Task: estimate the BEEF-vdW result for HfRhAu2 [P4/mmm].
Answer: density of states N(E) averaged over approximately E$_{F}$ ± 0.2 eV 0.944 states/eV per atom, ⟨v$_{F}$⟩ 2.424 10⁵ m/s, Voigt–Reuss–Hill shear modulus 42.11 GPa, Young's modulus E in the Hill approximation 116.2 GPa, single-crystal elastic constant C11 211.9 GPa and single-crystal elastic constant C12 132.3 GPa

Q: What does WC give for Fe3ZnC [Pm-3m]?
A: The density of states N(E) averaged over approximately E$_{F}$ ± 0.4 eV is 0.949 states/eV per atom, the spin polarisation of the electronic states near the Fermi level is -41.59 % and the largest atomic spin magnetic moment is 1.573 μ_B.

Task: estimate the DFT (PBEsol) result for Ca$_{6}$Bi$_{3}$IBr$_{2}$ [C2/m, #12] (remark: doubtful).
Answer: average ε$_{∞}$ 7.985 and direction-averaged n(0) 2.826

Q: What does optB86b-vdW give for AgCuBi [I4mm]?
A: The formation energy is 0.19 eV atom⁻¹.

Q: What does DFT (r2SCAN) give for RbMgZnBO$_{3}$Br$_{2}$ [R3, #146] (remark: without LO-TO splitting)?
A: The highest phonon wavenumber at q = 0 (without LO–TO splitting) is 1261 cm-1.

Q: What does r2SCAN+D3(BJ) give for ZrMoS$_{4}$ [Pmmn, #59] (+1.2% uniaxial strain along [100]) (remark: without LO-TO splitting)?
A: The highest phonon wavenumber at q = 0 (without LO–TO splitting) is 390 cm-1.

Task: estimate the PET-OMAD-S (machine-learned potential) result for In$_{5}$Al$_{2}$P$_{4}$As$_{3}$ [R3m, #160].
Answer: Voigt–Reuss–Hill shear modulus 29.95 GPa, Young's modulus E in the Hill approximation 77.56 GPa, single-crystal elastic constant C11 109.1 GPa, single-crystal elastic constant C12 42.53 GPa, single-crystal elastic constant C13 35.71 GPa and single-crystal elastic constant C33 120.3 GPa

Q: What does DFT (PBEsol) give for RuCuAl$_{2}$ [Cmmm, #65]?
A: The volume per atom is 13.0 Å³ per atom.